DFT results

| Crystal | Symmetry | System | Theory | Remark | Result |
|---|---|---|---|---|---|
| reaction Rh(acac)(cod)* → Rh(acac)* + cod* on Rh(111) | - | acac: acetylacetonate, cod: 1,5-cyclooctadiene | RPBE//rev-vdW-DF2 | this method puts whole depositions too far uphill | Δ_rE for separately adsorbed species 0.79 eV |
| BBr3 adsorbed on Mo(111) | - | - | detailed balance with unit sticking on rev-vdW-DF2 | this method missed its lab check on binding energies; some starts fell apart, so it may be short-lived | common logarithm of the desorption rate coefficient k_des in s⁻¹ at 200 °C -15.4; common logarithm of the desorption rate coefficient k_des in s⁻¹ at 300 °C -10.0; common logarithm of the desorption rate coefficient k_des in s⁻¹ at 400 °C -6.1 |
| PdGa5 | I4/mcm | at the r2SCAN equilibrium geometry | r2SCAN with spin–orbit coupling + Boltzmann transport with a constant relaxation time | the same calculation in r2SCAN missed its lab check on Hall coefficients for a constant mean free path; so anisotropic that a polycrystal's value can lie far from the mean | ordinary low-field Hall coefficient R_H for B ∥ a at 295 K (negative for electrons) 4.66 ×10⁻¹⁰ m³/C; weak-field ordinary Hall constant at 295 K for a c-axis field (positive if hole-like) 5.37 ×10⁻¹⁰ m³/C; direction-averaged ordinary low-field Hall coefficient R_H at 295 K (negative for electrons) 4.89 ×10⁻¹⁰ m³/C |
| aqueous-phase reaction of H2O with Si(OH)3-SiH3 (Si cluster model) that breaks the Si-Si bond | - | 1 further explicit water, in pure water, associative path | ωB97M-V/SMD//B3LYP-D4 | this method missed its lab check | ΔG(separated reactants → reactant complex) at 25 °C 12.4 kJ/mol; Gibbs free energy of the first intermediate (adduct) relative to the separated reactants at 25 °C 65.9 kJ/mol; ΔG(TS2) vs. separated reactants (Si-Si breaks, H transfer, 25 °C) 112.5 kJ/mol; G_rel of intermediate 2 after bond scission and attachment of a new group to the center (25 °C, reference: separated reactants) 99.3 kJ/mol; G(TS3, 2 H transfers) − ΣG(isolated reactants) at 25 °C 106.7 kJ/mol; G(product complex) − G(separated reactants) at 25 °C -99.2 kJ/mol |
| the reaction SiCH3* → CH3* + Si* on Ni(111) | - | - | harmonic transition-state theory on rev-vdW-DF2 | this method missed its lab check on barriers | log10 of the forward rate coefficient in s⁻¹ at 200 °C -1.4; log10 of the forward rate coefficient in s⁻¹ at 300 °C 1.1; log10 of the forward rate coefficient in s⁻¹ at 400 °C 2.8; base-10 logarithm of the per-site reverse rate constant in s⁻¹ at 300 °C and unit coverages 6.8 |
| reactant complex of the gas-phase abstraction Ru(cymene)(chd) + H → Ru(cyclo[C(C(CH3)2)CHCHC(CH3)CHCH])(chd) + H2 | - | doublet; chd: 1,3-cyclohexadiene, cymene: p-cymene | ωB97X-D3(BJ) | - | ΔS(298 K, 1 bar) relative to separated reactants -97.0 J/(mol K); additional inter-reactant Ru–H bond distance 1.62 angstrom; Mayer bond order (MBO) of the additional Ru–H bond linking the reactants 0.83; Hirshfeld fragment charge (first reactant) 0.10 e; fragment spin population of reactant 1 0.91 |
| 6-atom Ag nanocluster on the hydroxylated α-Al2O3(0001) surface carrying 15.3 bridging OH per nm² | - | no reaction with the surface | rev-vdW-DF2 | the same calculation in r2SCAN+rVV10 missed its lab check; the flat form isn't level | energy of the heaped or upright form less the flat-lying form 0.10 eV |
| reaction MeCpH* → (MeCp)* + H* on Si-terminated PtSi(011) (axes b < a < c) | - | MeCpH: 1-methylcyclopentadiene | harmonic transition-state theory on RPBE//rev-vdW-DF2 | - | log10 of the forward rate coefficient in s⁻¹ at 200 °C 4.6; log10 of the forward rate coefficient in s⁻¹ at 300 °C 6.3; log10 of the forward rate coefficient in s⁻¹ at 400 °C 7.5; base-10 logarithm of the per-site reverse rate constant in s⁻¹ at 300 °C and unit coverages 5.7; log10 of the reaction probability per gas-surface collision at 300 °C -4.3 |